First-principles data

When an O vacancy near the interface of amorphous Al2O3 on amorphous InGaZnO4 (3.9 Å into the amorphous InGaZnO4 from interface 2, at a site bonded to 3 Ga + 1 Zn) is calculated with HSE06 (remark: one site in one model; this method missed its lab check), the A_iso(69Ga) of the atom with the highest spin population, q = +1 is 1466.9 MHz.
We ran HSE06 on an N vacancy near the interface of pseudomorphic Al0.25Ga0.75N on GaN(0001) (3.6 Å into the GaN from interface 2, the N face, (000-1), of GaN against Al0.25Ga0.75N, at a site bonded to 4 Ga) (remark: one site in one model; this method missed its lab check) and found that its A_iso(69Ga) of the atom with the highest spin population, q = 0 is 871.0 MHz.